First-principles data

SCAN run on titanium dioxide(B) [C2/m, #12], (100) surface plane, slab thickness = 11.7 Å (remark: doubtful: it includes the strain energy of another functional's geometry) finished: E_surf = 0.93 J/m²; vs observed: TiO2 (rutile, P42/mnm): mean surface energy 2.2 J/m² (surface enthalpy)
GGA-PBE run on (110)-oriented tetragonal InSc2N3 surface [I4/mmm, #139], slab thickness = 6.9 Å finished: E_surf = 0.97 J/m²